{"formula": "HgCd₃Te₄ (mercury cadmium telluride)", "sg": "P-43m", "observed": "Cd0.75Hg0.25Te (alloy, F-43m): optical gap 1.15 eV (film, electrodeposited as x = 0.72, annealed at 300 C with Hg loss, optical absorption)", "xc": "HSE06", "computed lowest direct bandgap [eV]": 1.06}
{"formula": "KNa₈Ag₄ intermetallic", "sg": "I4/mmm", "xc": "r2SCAN", "phonon-limited resistivity at room temperature along the most conductive direction (r2SCAN, with any spin-orbit correction) [μΩ-cm]": 4.65}
{"formula": "YHf₃N₄ (yttrium hafnium nitride)", "sg": "R-3m", "case": "(0001) surface", "xc": "r2SCAN", "work function Φ [eV]": 3.60}
{"formula": "Cu₂O (copper oxide)", "sg": "Pn-3m", "case": "temperature: 300", "observed": "thermal conductivity 0.0558 W/(cm K), or 5.58 W/(m K) (299.6 K, 99.96% pure, large single crystal)", "xc": "HSE06", "lattice thermal conductivity along the most conductive direction at room temperature from the Boltzmann transport equation with HSE06 [W m⁻¹ K⁻¹]": 8.06, "isotopically pure mean κ_L at room temperature (HSE06, BTE) [W m⁻¹ K⁻¹]": 8.19, "4-phonon scattering normalised by total scattering for heat-transporting modes at room temperature (phonon Boltzmann equation, HSE06 hybrid DFT) [%]": 22.8, "HSE06 BTE mean free path Λ_50 at 50% thermal conductivity accumulation at room temperature [nm]": 12.9, "aa component of the lattice thermal conductivity tensor at room temperature (phonon Boltzmann equation, DFT-HSE06) [W m⁻¹ K⁻¹]": 8.06, "lattice thermal conductivity κ_b at room temperature from HSE06 BTE calculations [W m⁻¹ K⁻¹]": 8.06}
{"formula": "Hf₃Zn₃C (hafnium zinc carbide)", "sg": "Fd-3m", "xc": "r2SCAN", "bulk elastic modulus [GPa]": 145}
{"formula": "Ir₁₁Zn₆B₅ (iridium zinc boride)", "sg": "Pmm2", "xc": "r2SCAN", "magnetic moment per atom [μB/atom]": 0.00}
{"formula": "ZnAl₂ intermetallic", "sg": "P-3m1", "case": "(01-11) surface", "xc": "r2SCAN", "work function Φ [eV]": 4.05}
{"formula": "CuHg₂AlSe₄ (copper mercury aluminum selenide)", "sg": "I-4", "xc": "r2SCAN+rVV10", "volume per atom [Å³ per atom]": 24.8}
{"formula": "Mn₃Fe intermetallic", "sg": "Immm", "case": "j: 0.9, double counting: fixed, bands: r2scan, kelvin: 600", "xc": "r2SCAN+DMFT at 600 K with J = 0.9 eV and a fixed double counting", "change in resistivity ρ on lowering the assumed scattering rate from Γ to Γ/10 [%]": 4, "DMFT power factor in the paramagnetic state at 600 K [μW/(cm K²)]": 0.0, "electronic thermal conductivity κ_e in the paramagnetic state at 600 K from DMFT [W m⁻¹ K⁻¹]": 12.6}
{"formula": "trirutile Cr₂WO₆", "case": "start: r²SCAN", "xc": "spin-polarised G0W0 from r2SCAN", "lowest empty d level relative to the conduction band minimum (G0W0 on top of r²SCAN) [eV]": 0.00}
{"formula": "Ga2SnTe", "sg": "I-42d", "xc": "r2SCAN+rVV10", "volume per atom [Å³ per atom]": 29.6}
{"formula": "Sc₂NiAs (scandium nickel arsenide)", "sg": "P2₁/m", "xc": "r2SCAN+rVV10", "density ρ [g cm⁻³]": 5.28, "E_hull (compound itself excluded from the hull) [meV atom⁻¹]": 58, "crystal binding energy relative to isolated atoms [eV per atom]": 5.08, "Fermi-level density of states [per eV per atom]": 0.31}
{"formula": "YSn₂ intermetallic", "sg": "Cmcm", "case": "spin-orbit: if heavy", "xc": "Ziman's formula (on r2SCAN's electron-phonon coupling, with PBEsol's spin-orbit correction)", "d ln ρ_e-ph/dT at room temperature (r2SCAN, SOC-corrected where applicable) [% per K]": 0.347}
{"formula": "ScTi₂O₅ (scandium titanium oxide)", "sg": "C2/c", "case": "wavelength: 633, thickness: 10", "xc": "PBEsol", "minimum plasma energy over polarizations [eV]": 1.38, "ratio of the two largest principal plasma energies (smaller/larger)": 0.84, "energy width ΔE of the transparent range above the lowest plasmon resonance [eV]": 0.29, "R at 633 nm [%]": 10, "Q_LSP (−ε′/ε″) at 633 nm": 0.00, "CIELAB L*": 42}
{"formula": "Mg₂In₂TeS₄", "sg": "P-3m1", "xc": "r2SCAN+rVV10", "remark": "without scattering by electrons; metallic, and in good metals electrons carry most of the heat; the lattice part leaves out scattering by electrons, so may be too high", "a-axis lattice thermal conductivity at room temperature (r2SCAN, phonon BTE) [W m⁻¹ K⁻¹]": 7.29, "b-axis lattice thermal conductivity at room temperature from the Boltzmann transport equation with r2SCAN [W m⁻¹ K⁻¹]": 7.29, "κ_L along c at room temperature (r2SCAN-BTE) [W m⁻¹ K⁻¹]": 1.45, "direction-averaged phonon thermal conductivity of the isotopically pure crystal at room temperature from the Boltzmann transport equation with r2SCAN [W m⁻¹ K⁻¹]": 5.39, "maximum directional lattice thermal conductivity at room temperature from the Boltzmann transport equation with r2SCAN [W m⁻¹ K⁻¹]": 7.29}
{"formula": "ScMoO₄ (scandium molybdenum oxide)", "sg": "Pbcn", "xc": "r2SCAN+U", "largest site-resolved magnetic moment [μ_B]": 0.55, "spontaneous magnetization [T]": 0.00, "energy of the lowest non-ferromagnetic order relative to the ferromagnetic state [meV per magnetic atom]": -1}
{"formula": "BaNd₂ZnO₅ (barium neodymium zinc oxide)", "sg": "I4/mcm", "xc": "HSE06, on the structure from r2SCAN, of the electrons alone, at long wavelengths", "birefringence at the HSE06 level": 0.018, "n_HSE06": 2.040}
{"formula": "Zr₃SnO₈ (zirconium tin oxide)", "sg": "P-43m", "xc": "r2SCAN+rVV10", "ΔE_f [eV per atom]": -3.30}
{"formula": "Li2HgSnTe4", "sg": "I-42m", "xc": "G0W0 from r2SCAN", "G₀W₀ onset energy for fast impact ionization by hot electrons [eV]": 5.81, "computed E_g (G0W0, as used in the ionization rates) [eV]": 1.56, "G0W0 electron lifetime at 15 eV above the CBM [fs]": 0.56}
{"formula": "Ba₂La₂O₅ (barium lanthanum oxide)", "sg": "Pnma", "xc": "HSE06", "volume per atom [Å³ per atom]": 20.7}
{"formula": "Sn7GeO16", "sg": "Immm", "xc": "r2SCAN", "a-axis lattice thermal conductivity at room temperature (r2SCAN, phonon BTE) [W m⁻¹ K⁻¹]": 25.40, "b-axis lattice thermal conductivity at room temperature from the Boltzmann transport equation with r2SCAN [W m⁻¹ K⁻¹]": 24.66, "κ_L along c at room temperature (r2SCAN-BTE) [W m⁻¹ K⁻¹]": 29.01, "Λ_50 at room temperature (phonon BTE, r2SCAN) [nm]": 74.6, "direction-averaged phonon thermal conductivity of the isotopically pure crystal at room temperature from the Boltzmann transport equation with r2SCAN [W m⁻¹ K⁻¹]": 27.40, "four-phonon scattering rate of heat-carrying phonons normalized to their total rate at room temperature (Boltzmann equation, r2SCAN functional) [%]": 3.0}
{"formula": "Ta₃Zn₂N (tantalum zinc nitride)", "sg": "P4₁32", "xc": "r2SCAN, harmonic", "maximum phonon energy ħω_max (r²SCAN) [cm^-1]": 651, "lowest phonon frequency at cell-doubling wave vectors from r2SCAN (negative values denote imaginary modes) [cm^-1]": 72, "first phonon band gap edge ratio from r2SCAN (upper/lower, 1 when there is no gap)": 2.55, "harmonic vibrational heat capacity per unit volume at 298 K calculated with r2SCAN [MJ/(m³·K)]": 2.606}
{"formula": "CeNiGa intermetallic", "sg": "P-62m", "xc": "r2SCAN", "K_0 [GPa]": 101, "shear modulus μ [GPa]": 42, "tensile modulus [GPa]": 110}
{"formula": "Cu2Ga2TeS3", "sg": "C2", "xc": "HSE06", "ΔE_f [eV per atom]": -0.62}